Calculated properties

When a C atom (in C2H3O2; bonded to 3 H and C) of reacted acetic acid (split into C2H3O2 (on In) and H (on O)) on hydroxylated bixbyite In2O3(111), with 3.4 bridging OH per nm² (coverage 0.56 per nm²) is calculated with HSE06 ΔSCF on r²SCAN+rVV10 geometries (remark: other products may be lower), the C 1s core ionization energy (relative to the vacuum level of the surface with no adsorbate, calibrated using one experimental peak) is 290.05 eV.